Calculated properties

| Formula | Symmetry | measured | Theory | Formation energy per atom [eV atom⁻¹] |
|---|---|---|---|---|
| Bi₂SSe₂ | Immm | - | r²SCAN+rVV10 | -0.37 |
| Ba3Pd4Bi2As2 | P-3m1 | - | r²SCAN+rVV10 | -0.81 |
| C₁₇H₁₂BrCl₄NO₂ | P2₁ | - | r²SCAN+rVV10 | -0.12 |
| ordered Mg₀.₅Zn₀.₅Ni₂ | F4̄3m | - | r²SCAN | -0.09 |
| AgAsS₂ | P2₁ | - | r²SCAN | -0.15 |
| Li₂Np₂S₆U | C2/m | - | r²SCAN | -1.87 |
| NiP₃V₂ | C2/m | - | r²SCAN | -0.73 |
| Br₆Rb₃V | P2₁/c | - | r²SCAN+U+rVV10 | -1.62 |
| PbS | P6₃/m | PbS (Fm-3m): formation enthalpy -100.4 kJ/mol (298 K) | r²SCAN+rVV10 | -0.54 |
| Bi₄Pt₄Ti₃ | I4̄2m | - | r²SCAN | -0.60 |
| AlBeInS₄ | I4̄ | - | r²SCAN | -1.07 |
| Al₃AuCa | I4mm | - | r²SCAN | -0.54 |
| BaGePd₂Se₄ | I4̄2m | - | r²SCAN+rVV10 | -0.81 |
| AgCaLaSSe₂ | Cmcm | - | r²SCAN+rVV10 | -1.75 |
| Au₁₀Cu₂Sr | Fmmm | - | r²SCAN | -0.23 |
| Hf₂Ir₅Sn | Pbam | - | r²SCAN | -0.83 |